DFT results

- cubic Mg$_{2}$HfTiO$_{6}$ in Fm$\bar{3}$m: r²SCANh calculated band gap 2.66 eV